| Crystal | Space group | Functional | Result |
|---|---|---|---|
| K$_{8}$Bi$_{3}$Ta$_{5}$O$_{24}$ | R$\bar{3}$m, #166 | G₀W₀@r2SCAN (with r2SCAN's spin-orbit coupling added) | calculated direct QP gap (G₀W₀+SOC) 3.25 eV; calculated ΔE$_{g}$ (direct minus fundamental, SOC-corrected G0W0) 0.05 eV |
| K2SnSi3O9·H2O | P212121 | G₀W₀@r2SCAN (with r2SCAN's spin-orbit coupling added) | calculated direct QP gap (G₀W₀+SOC) 7.61 eV; calculated ΔE$_{g}$ (direct minus fundamental, SOC-corrected G0W0) 0.00 eV |
| AgScS2 | R3m | G₀W₀@r2SCAN (with r2SCAN's spin-orbit coupling added) | calculated direct QP gap (G₀W₀+SOC) 3.21 eV |
| MgBr$_{2}$ (magnesium bromide) | P4$_{2}$/mnm, #136 | G₀W₀@r2SCAN (with r2SCAN's spin-orbit coupling added) | calculated direct QP gap (G₀W₀+SOC) 5.93 eV; calculated ΔE$_{g}$ (direct minus fundamental, SOC-corrected G0W0) 0.00 eV |
| NbO$_{2}$I | Ama2, #40 | G₀W₀@r2SCAN (with r2SCAN's spin-orbit coupling added) | calculated direct QP gap (G₀W₀+SOC) 2.17 eV; calculated ΔE$_{g}$ (direct minus fundamental, SOC-corrected G0W0) 0.02 eV |
| ordered Sr$_{0.75}$Ca$_{0.25}$B$_{2}$O$_{4}$ | P2, #3 | G₀W₀@r2SCAN (with r2SCAN's spin-orbit coupling added) | calculated direct QP gap (G₀W₀+SOC) 8.40 eV; calculated ΔE$_{g}$ (direct minus fundamental, SOC-corrected G0W0) 0.17 eV |
| ordered Sr$_{4}$BeGe$_{0.5}$Si$_{2.5}$B$_{2}$O$_{14}$ | P1, #1 | G₀W₀@r2SCAN (with r2SCAN's spin-orbit coupling added) | calculated direct QP gap (G₀W₀+SOC) 7.97 eV; calculated ΔE$_{g}$ (direct minus fundamental, SOC-corrected G0W0) 0.04 eV |
| 2H-tungsten ditelluride | - | G₀W₀@r2SCAN (with r2SCAN's spin-orbit coupling added) | calculated direct QP gap (G₀W₀+SOC) 1.07 eV; calculated ΔE$_{g}$ (direct minus fundamental, SOC-corrected G0W0) 0.01 eV |
| MgZn$_{2}$O$_{3}$ | R3m, #160 | G₀W₀@r2SCAN (with r2SCAN's spin-orbit coupling added) | calculated direct QP gap (G₀W₀+SOC) 3.64 eV; calculated ΔE$_{g}$ (direct minus fundamental, SOC-corrected G0W0) 0.00 eV |